Within PET-OMAD-S (machine-learned potential), Cs3BrCl2 (P-3m1) is found to have a Voigt–Reuss–Hill shear modulus of 9.48 GPa, a Hill-averaged Young's modulus of 23.96 GPa, a highest phonon frequency at q = 0 for the cell used in the calculation of 101.8 cm⁻¹, a mixing energy relative to CsCl and CsBr in the Pm3̄m structure of 5.638 meV per atom, a Poisson's ratio (Hill) of 0.264 and an aggregate compressional wave velocity V_P of 2.613 km/s.